Compound  Space group  Case  Method  Remark  Result
(11-20)-oriented hexagonal TiNbN2 surface  P-6m2  slab thickness = 8.8 Å  PBE  doubtful: the run may have ended in a false, metastable or unconverged electronic or spin state  total magnetic moment per atom 0.1 Bohr magnetons per atom
(010)-oriented orthorhombic ordered Ta0.5Nb0.5 surface  Cmmm  slab thickness = 4.6 Å  r2SCAN  -  surface energy σ 2.4 J/m^2
tetragonal Ga2AsN  P-4m2  -  RPBE  -  V/N 18 Å³/atom
Sn2PtS2Se4  Cm  sheet, 2 layers  PBE+D3(BJ)  doubtful  electron affinity χ 4.9 eV